Simulation summary

formula & symmetry & case & method & remark & result \\
\hline
gallium(III) nitride & - & Rh atom occupying a Ga lattice site (Rh_Ga), charge +1, spin 1/2, about C1 symmetry, nucleus: Ga with 4 N at 1.93 to 1.99 Å, 3.24 Å from the atom with the most spin & DFT-HSE06 & - & ⁶⁹Ga quadrupolar coupling constant CQ 14.3 MHz; EFG asymmetry (Vxx − Vyy)/Vzz 0.17; spin density integrated over the atom's Voronoi cell 0.005 electrons; s contribution to the site's PAW-sphere spin magnetisation 0.002 electrons; p-projected spin magnetization within the atom's PAW sphere 0.002 electrons; Nd↑ − Nd↓ in the atom's PAW sphere 0.001 electrons \\
beta-Ga2O3 & C2/m & F on O's site next to Zn on Ga's site, charge +1, spin 1/2, on the Ga site with 4 O at a mean 1.84 Å and the O site with 3 Ga at a mean 1.91 Å, about C1 symmetry, nucleus: Ga with 6 O at 1.92 to 2.07 Å, 2.03 Å from the atom with the most spin & DFT-HSE06 & the sign means little, as η is near 1 & ⁶⁹Ga quadrupolar coupling constant CQ 11.0 MHz; EFG asymmetry (Vxx − Vyy)/Vzz 0.98 \\
monoclinic zirconium oxide & - & Ga atom occupying a Zr lattice site neighboring a Cl atom occupying an O lattice site (Ga_Zr–Cl_O), charge -1, spin 1/2, on the O site with 3 Zr at a mean 2.09 Å, about C1 symmetry, nucleus: Ga with 5 O at 1.90 to 2.11 Å and 1 Cl at 2.34 Å, part of the defect, 4.63 Å from the atom with the most spin & r²SCAN on HSE06 geometries & this charge is never the stable one; the sign means little, as η is near 1 & ⁶⁹Ga quadrupolar coupling constant CQ -14.2 MHz \\
rutile SnO2 & P42/mnm & Al on Sn's site next to Ga on Sn's site, charge -1, spin 1/2, about Cs symmetry, nucleus: Ga with 6 O at 1.95 to 2.23 Å, part of the defect, 2.23 Å from the atom with the most spin & r²SCAN on HSE06 geometries & - & ⁶⁹Ga quadrupolar coupling constant CQ 13.6 MHz; spin density integrated over the atom's Voronoi cell -0.007 electrons \\